Simulation summary

NiCu2Zn3 (No. 164), neutral Ni_Zn (next to 5 Cu and 3 Ni), 36-atom cell, μi = μi(pure element)
functional: PBEsol
remark: doubtful
formation energy: 0.44 eV

Au5Ag (No. 187), Zn_Ag, 1/4 substitution
functional: HSE06
density of states within about 0.4 eV of the Fermi level: 0.256 states/eV per atom

TiSnPtS4Se2 (Cm)
functional: rev-vdW-DF2
volume: 21.0 Å³/atom

Pt2Pd9Ag (No. 123), neutral v_Pt, 24-atom simulation cell
functional: HISS
density of states within about 0.4 eV of the Fermi level: 0.934 states/eV per atom

Sc5MnCu4 (No. 123)
functional: LDA
remark: doubtful: the run may have ended in a false, metastable or unconverged electronic or spin state
net magnetic moment: 0.00 μB/atom

AgCu4Bi (No. 216), Pd_Cu, 1/16 substitution
functional: HSE06
substitution energy: -0.62 eV

alpha-TiPt, Zr_Ti, x_Zr = 25%
functional: HSEsol
density of states within about 0.4 eV of the Fermi level: 0.596 states/eV per atom

FeRhNi2 (No. 123), neutral v_Rh, 32-atom simulation cell
functional: PBEsol
density of states within about 0.4 eV of the Fermi level: 1.025 states/eV per atom
spin polarisation near the Fermi level: -14.70 %
net spin moment of the cell: 37.55 μB
largest spin moment on one atom: 2.972 μB

Na5HCl2F2 (No. 12)
functional: OFR2
remark: doubtful: it includes the strain energy of another functional's geometry
energy of mixing from Na5HF4 and Na5HCl4 in the C2/m structure: 50.47 meV/atom

HgInPSe (No. 160), Ga_In, x_Ga = 14.3%
functional: PBE0
remark: doubtful: differences from other cells or methods may come from unequal k-meshes, smearings or other settings
computed widest gap near the Fermi level: 1.246 eV
computed gap between filled and empty levels: 1.246 eV

(100) BaCuPS4 surface (No. 82), 13.5 Å thick film
functional: HSE06
electron affinity: 2.28 eV

ordered Ag3Ta0.5Nb0.5S4 (No. 115), neutral v_Ag (site 3 of 3), 32-atom simulation cell
functional: r2SCAN
mean outward shift of the defect site's first shell of neighbours: -0.086 Å
largest shift of a host atom: 0.087 Å

CaYAl2Si2 (No. 12)
functional: LDA
density of states within about 0.4 eV of the Fermi level: 0.406 states/eV per atom

Pb3SnS4 (No. 2), neutral v_S (next to 4 Pb and 2 Sn), 32-atom cell, μi = μi(pure element)
functional: optB88-vdW
remark: doubtful: it includes the strain energy of another functional's geometry
formation energy: 2.42 eV

Mn3WO6 (No. 148), neutral v_W (site 2 of 2), 40-atom simulation cell
functional: PBEsol+DMFT
remark: not the ground state
largest lasting moment of a d shell in the paramagnet: 4.806 μB
largest instantaneous moment of a d shell: 4.826 μB

(11-20) RuPt2Al4 surface (No. 166), 10.5 Å thick film
functional: PET-MAD-S 1.6 (machine-learned potential)
surface energy: 1.81 J/m2

Sc3IrO6 (No. 148)
functional: r2SCAN
lattice constant a: 8.851 Å
lattice constant c: 10.37 Å

LaZrNbN3 (No. 11)
functional: r2SCAN+SOC
density of states within about 0.4 eV of the Fermi level: 0.321 states/eV per atom

ordered Pb2SnTe1.5Se1.5 (No. 12)
functional: HSE06
formation energy: -0.45 eV/atom

(100) Pt7Ag5 surface (No. 10), 11.9 Å thick film
functional: HSE06
computed band gap: 0.00 eV

ordered IrSbTe0.25S0.75 (No. 146)
functional: TASK
remark: doubtful
mean electron effective mass: 0.63 m_e

ordered In0.375Ga0.125Al0.5P (No. 156), Ge_Al (site 2 of 4), 1/12 substitution
functional: PBEsol
substitution energy: 1.63 eV

Y2I2Cl (No. 12), Zr_Y (next to 1 Cl), 1/12 substitution
functional: HSE06+D3(BJ)
computed widest gap near the Fermi level: 1.006 eV
computed gap between filled and empty levels: 1.006 eV
net spin moment of the cell: 1 μB
largest spin moment on one atom: 0.577 μB

MnWN2 (No. 194), Cr_W, 1/8 substitution
functional: PBEsol
density of states within about 0.4 eV of the Fermi level: 0.452 states/eV per atom
spin polarisation near the Fermi level: -4.92 %
largest spin moment on one atom: 2.195 μB